Simulation summary

When rhombohedral Li₂ScMgPbBi (R3m) (temperature: 300, grain: 50) is calculated with Boltzmann equation in r2SCAN, the average lattice thermal conductivity at room temperature from the Boltzmann transport equation with r2SCAN is 10.28 W/(m·K), the lattice thermal conductivity along the least conductive direction at room temperature (BTE, r2SCAN) is 8.58 W/(m·K), the highest-to-lowest directional ratio of lattice thermal conductivity κ_l at room temperature obtained by solving the BTE with r2SCAN force constants is 1.30, the mean fractional phonon linewidth at room temperature from r²SCAN Boltzmann transport calculations is 0.85 %, the ratio of coherence conductivity κ_c to total lattice thermal conductivity κ_L at room temperature (BTE with the r2SCAN functional) is 0.57 % and the direction-averaged κ_L (r2SCAN, 300 K, 50 nm grains) is 3.4 W/(m·K).